Simulation summary

AlSe₂ [P6₃/mmc] / SevenNet-0 (machine-learned potential) (remark: doubtful: it includes the strain energy of another functional's geometry) / total-energy difference E − E_P1 90.57 meV atom⁻¹
SeO₂ [Fm3̄m] / HSE06+D3(BJ) (remark: doubtful: it includes the strain energy of another functional's geometry) / total-energy difference E − E_P1 813.2 meV atom⁻¹
stishovite (SiO₂) [P4₂/mnm] / GGA-PBEsol (remark: doubtful) / total-energy difference E − E_P1 24.96 meV atom⁻¹